Simulation summary

Formula  System  Method  Sn-O distance (bond to the leaving group) [Å]  Magnitude of the imaginary frequency [cm-1]
the second transition state in the aqueous cleavage of the Sn-O bond of Sn(OH)3-OIn(OH)2(H2O) (a cluster model of an oxide of In, Ga, Zn or Sn, such as IGZO or ITO) by oxalic acid  3 further explicit waters, etchant at 1 mol/L, a path on which the metal first binds the new group; at this point: Sn-O breaks and H transfer  B3LYP-D4/C-PCM  2.988  125